Simulation summary

When a near-interfacial V_Si center in a HfO2-on-Si(001) stack (in Si, d = 8.5 Å from interface 1 (top Si(001) face/HfO2), site CN = 4 (Si)) is calculated with HSE (remark: one site in one model; one charge is only metastable; this method missed its lab check), the energy of the +2/+1 charge transition level above the valence-band maximum of silicon is -0.21 eV, the thermodynamic transition level (+2/+1), energy below the conduction band minimum of Si is 1.34 eV, the (+2/+1) charge transition level above the VBM of amorphous HfO2 is 2.06 eV and the trap depth below the conduction band of amorphous HfO2, +2/+1 transition is 3.49 eV.
We ran B3LYP-D4/C-PCM with no outer waters on [PtCl2(OH)(H2O)]⁻(aq) (S = 0 state in square-planar geometry) and found that its highest ν_harm is 3775 cm^-1.
We ran optB88-vdW//rev-vdW-DF2 on the reaction Si2H6* → SiH3SiH2* + H* on Mo(110) precovered with 8.9 Cl per nm² (1.12 nm² cell) (remark: not checked against measurements; an adsorbed state may be short-lived; the layer rearranges into a higher form than its reference, and a lower one may exist) and found that its ΔrE for separately adsorbed species is 0.21 eV.
We ran r²SCAN on a carbon monovacancy (VC) in 4H-carborundum (P6_3mc) (4H phase, q = -2, C lattice site with 4 C–Si distances of 1.89 Å) (remark: the vacancy's electrons may be shared out unevenly) and found that its QTAIM charge of a single Si atom 3.2 Å away from the defect centre is 2.73 e.
We ran ωB97M-V//ωB97X-D3(BJ) on the gas-phase dissociative ionization e⁻ + SnMe(NH2)3 → SnMe(NH2)2⁺ + NH2 + 2 e⁻ (remark: not checked against measurements) and found that its thermodynamic energy threshold E_thr at 0 K is 9.46 eV.
We ran LAK on r2SCAN geometries on an In atom (bonded to 7 O; to 6 O without the defect; 2.84 Å from the defect) at interstitial H (charge +1; as a hydroxyl; nearest metals In at 2.7 Å, Ga at 2.7 Å, In at 2.8 Å, In at 2.8 Å and Ga at 3.2 Å) in amorphous In-Ga-Zn oxide (In:Ga:Zn = 4:2:3) (remark: such values missed their lab check, which had only other elements; a learned potential made the glass) and found that its C_Q(¹¹⁵In) is -202 MHz.
When HfCp(NMe2)3 adsorbed on bare bixbyite Y2O3(111) (non-dissociative adsorption, θ = 0.52 nm⁻²) is calculated with rev-vdW-DF2//r2SCAN+rVV10 (remark: not checked against measurements), the E_slab+ads − E_slab − E_ads,free is -2.35 eV.
When water attack on Si(SiH3)3-H (a cluster analogue of silicon) with Si–H bond rupture in aqueous media (associative reaction in pure water with 3 more waters included explicitly) is calculated with LC-ωPBE-D3(BJ)/SMD//B3LYP-D4 (remark: this method missed its lab check; in ωB97M-V/SMD it lies below a neighboring minimum, so is no barrier from that side), the Gibbs activation energy ΔG‡ of TS1 measured from the separate reactants (2 H transfers with formation of the Si-O bond, 25 °C) is 126.4 kJ/mol.
When an O vacancy holding one H (charge 0; as H on metal; the missing O was bonded to 2 Ga; nearest metals Ga at 1.2 Å, Ga at 2.2 Å, Ga at 3.2 Å, Ga at 3.5 Å and Ga at 3.5 Å) in amorphous Ga2O3 is calculated with HSE (remark: not checked against measurements; a learned potential made the glass), the Eq − ½(E_(q−1) + E_(q+1)) (> 0: charge state q never stable) is 1.85 eV.
We ran HSE06 on r2SCAN+rVV10 geometries on Zn and Si co-doped wurtzite GaN (16.7% and 16.7% of cation sites, respectively) (fully relaxed Ga32Zn8Si8N48 supercell, one special quasi-random structure) (remark: this method missed its lab check) and found that its calculated band-gap energy (counting any defect levels) is 2.7 eV.
When the surface reaction SiH2N(CH3)2* → SiHN(CH3)2* + H* on the Ni-terminated δ-Ni2Si(100) surface (axes b < a < c) is calculated with rev-vdW-DF2, the Si-H separation at the saddle point for the dissociating bond is 2.30 angstrom, the transition-state imaginary-mode wavenumber with immobile slab atoms, sign dropped is 499 cm^-1, the net Bader charge of the adsorbate at the transition state is 0.30 e and the ZPE correction to the forward barrier is -0.06 eV.
We ran binary-encounter-Bethe (BEB) theory on Hartree-Fock orbitals with an ωB97M-V threshold on gaseous TeCl2 (name: tellurium dichloride) (remark: not checked against measurements) and found that its peak electron-impact total ionization cross section (TICS) is 11.0 Å² and its electron energy at the peak of the ionisation cross section is 64 eV.
When ZrO2:(La,Ta) in the polar Pca2₁ phase, on 3.12% and 3.12% of cation sites respectively (no applied stress, one quasirandom Zr30LaTaO64 supercell, lowest-energy route found for polarity inversion of 32 f.u., path unconstrained) is calculated with LDA (remark: not checked against measurements), the switching barrier Eb is 26.2 meV per formula unit.
When an O atom (bonded to 3 Ga; 2.65 Å from the defect) at an O vacancy holding two H (charge 0; as two H on metals; the missing O was bonded to 1 Ga and 2 Zn; nearest metals Ga at 1.8 Å, Zn at 2.0 Å, Zn at 2.8 Å, In at 2.9 Å and Ga at 3.7 Å) in underdense amorphous InGaZnO4 of density 4.75 g/cm³ is calculated with HSE06 on r2SCAN geometries (remark: such values missed their lab check; a learned potential made the glass), the C_Q (e²qQ/h) of ¹⁷O is 4.79 MHz.
We ran ωB97M-V/SMD//B3LYP-D4 on the first intermediate in the aqueous cleavage of the Si-Si bond of SiHF-Si on an edge of a ten-atom cage cut from silicon and capped with H, as on a (100) face (a cluster model of silicon) by F⁻ (3 further explicit waters, etchant at 1 mol/L, associative path; at this point: adduct) and found that its Wiberg bond index of the Si–Si bond to the leaving group is 0.93, its net atomic charge of the silicon centre from intrinsic atomic orbitals is 0.83 e and its charge of the departing Si atom in the intrinsic atomic orbital basis is -0.01 e.
When wurtzite GaN containing 41.7 at.% indium relative to total cations (fully relaxed Ga28In20N48 supercell, one special quasi-random structure) is calculated with HSE (remark: this method missed its lab check), the calculated band-gap energy (counting any defect levels) is 1.9 eV.
When the CCCH(O)CHCH ring adsorbed on Ru(10-11) is calculated with rev-vdW-DF2, the minimum bond length from adsorbed-species oxygen to surface ruthenium is 2.11 angstrom, the minimum bond length from adsorbed-species carbon to surface ruthenium is 1.97 angstrom, the O–C bond distance in the adsorbate is 1.46 angstrom, the longest intra-adsorbate C-H bond length is 1.11 angstrom and the longest carbon-carbon bond length in the adsorbate is 1.55 angstrom.
When gaseous MoO2F2 is calculated with PBE0-D3(BJ), the total dipole moment is 0.89 D, the HOMO level is -10.11 eV, the calculated ΔE_HOMO-LUMO is 6.83 eV, the ZPE is 29.4 kJ/mol, the standard entropy S° at 298 K is 315 J/(mol K) and the harmonic wavenumber of the strongest infrared band is 1050 cm^-1.
We ran CCSD(T)//ωB97X-D3(BJ) on the reaction SnH2(SiH3)(g) + e⁻ → SnH2(g) + SiH3⁻(g) (remark: not checked against measurements) and found that its thermodynamic energy threshold E_thr at 0 K is 0.33 eV.
We ran r2SCAN+rVV10 on Sc/Mo co-doped tetragonal ZrO2 (P42/nmc) with 6.25% Sc and 3.12% Mo on the cation sites (fully relaxed Zr29Sc2MoO64 supercell, one special quasi-random structure) and found that its effective coordination number of O is 3.2 and its mean bond length of oxygen atoms is 2.132 angstrom.
We ran PBE0-D3(BJ)//ωB97X-D3(BJ) on the gas-phase dissociative electron attachment e⁻ + SnH2Me2 → SnH2Me⁻ + CH3 (remark: not checked against measurements) and found that its thermodynamic energy threshold E_thr at 0 K is 1.21 eV.
We ran r²SCAN on a Zn atom (bonded to 4 O; 2.36 Å from the defect) at an O vacancy (charge +2; the missing O was bonded to 4 Zn; nearest metals Zn at 2.1 Å, Zn at 2.4 Å, Zn at 2.5 Å, Zn at 2.9 Å and Ga at 3.0 Å) in amorphous ternary oxide containing gallium and zinc in a mole ratio of 1 to 2 (remark: not checked against measurements; a learned potential made the glass; includes a lasting rearrangement of the glass; without the cell's charged background, about 0.2 eV higher per unit of positive charge; with the core hole its sign may differ) and found that its initial-state Zn 1s core-level binding energy shift relative to the Zn average in the defect-free film is 0.18 eV and its initial-state Zn 1s core-level shift (CLS) from the same atom's binding energy in the pristine structure is 0.35 eV.
When the reaction O-H* + Hf(NMe2)4 → O-Hf(NMe2)3* + HNMe2 (Hf(NMe2)4 = tetrakis(dimethylamido)hafnium) at a full inhibitor layer of CF3COOH (bound by CF3COOH + OH* → C2O2F3* + H2O; 4.2 per nm²), less one molecule per cell, on amorphous HfO2 surface with an OH density of 6.7 nm⁻² (supercell area of 1.19 nm²) is calculated with ωB97M-V//r2SCAN+rVV10 (remark: not checked against measurements; one patch of a glass that a learned potential made), the final-state energy with products adsorbed, relative to reactants at infinite separation is -1.30 eV and the ΔE_rxn (separated reactants → separated products) is -0.98 eV.
We ran r2SCAN ΔSCF on r2SCAN+rVV10 geometries on an F atom (bonded to C; one of 6 alike) of intact adsorbed hexafluoroacetylacetone (enol) on bare (111)-oriented rhodium surface (areal coverage of 1.01 per square nanometer) (remark: its lab check passed, but had no case like this) and found that its F 1s XPS peak position on a Fermi-referenced binding-energy scale calibrated with one measured line is 686.98 eV.
When the reaction CuCl* → Cu* + Cl* on Al-terminated θ-CuAl2(001) precovered with 15.7 Al per nm² (A = 1.46 nm²) is calculated with RPBE//rev-vdW-DF2 (remark: the surface itself rearranges; an adsorbed state may be short-lived), the activation barrier for the back reaction starting from separately adsorbed products is 0.60 eV.
We ran r2SCAN-D4//ωB97X-D3(BJ) on the gas-phase bond fission of NbO(OH)3 yielding Nb(OH)3 + O (remark: not checked against measurements; a ground state's spin is unsure) and found that its bond dissociation energy at 0 K is 8.26 eV.
When gaseous NFCl⁻ (triplet, in loosely held pieces, anion of: chlorofluoronitrogen) is calculated with B2GP-PLYP-D3(BJ)//ωB97X-D3(BJ) (remark: a ground state's spin is unsure), the relative electronic energy of the singlet (triplet = 0) is 0.22 eV.
We ran LDA on anatase TiO2 (stress-free, space group I41/amd, the ideal anatase cell's axes a ≤ b, single domain at 0 K and fixed strain) (remark: the same calculation in r2SCAN+rVV10 missed its lab check) and found that its static relative permittivity along the a axis is 53.2, its total (electronic + ionic) dielectric constant along b is 53.2 and its static relative permittivity along the c axis is 27.4.
When an O atom (neighbours Zn at 1.90 Å (which has 4 O), Zn at 1.96 Å (4 O), In at 2.18 Å (5 O), In at 2.44 Å (6 O); 1.56 Å from the defect) at an O vacancy (charge +2; the missing O was bonded to 3 In and 2 Zn; nearest metals In at 2.0 Å, In at 2.4 Å, Zn at 2.5 Å, Zn at 2.7 Å and In at 2.7 Å) in amorphous In-Zn oxide (In:Zn = 1:1) (1 eV broadening, energy scale calibrated to ZnO's measured peak) is calculated with r2SCAN with half a core hole (remark: not checked against measurements; a learned potential made the glass), the O K-edge absorption cross section at the 1st of 2 peaks is 1.17 Mb and the O K-edge XAS intensity at the top of peak 2 of 2 (as a cross section) is 1.02 Mb.
When an O atom (neighbours In at 2.09 Å (which has 5 O), In at 2.16 Å (6 O), In at 2.19 Å (6 O), In at 2.38 Å (5 O)) in amorphous In-Ga-Zn oxide (In:Ga:Zn = 10:1:1) (defect-free, quenched sample 4, 1 eV broadening, energy scale calibrated to ZnO's measured peak) is calculated with r2SCAN with a full core hole (remark: not checked against measurements; a learned potential made the glass), the O K-edge absorption cross section at the 1st of 2 peaks is 1.51 Mb and the O K-edge XAS intensity at the top of peak 2 of 2 (as a cross section) is 0.65 Mb.
When the manganese–vacancy complex (MnGa–VGa) in gallium(III) nitride (GaN) (total magnetization (μB): 4 for q = +1, 5 for q = 0) is calculated with r²SCAN (remark: the spin is unsure), the generalized coordinate change ΔQ, charge states +1/0 is 1.31 amu^½ Å and the largest atom displacement on changing charge state, +1/0 is 0.12 angstrom.
When the gas-phase reaction MoH2Cp2 + Si(O)(OSiH3)2 → MoH(OSiH(OSiH3)2)Cp2 (second reactant: a molecular model of a silanone, which is an Si=O; surface modeled: silica) is calculated with PBE0-D3(BJ)//ωB97X-D3(BJ) (remark: not checked against measurements), the enthalpy change of the reaction at 298 K is -201.4 kJ/mol.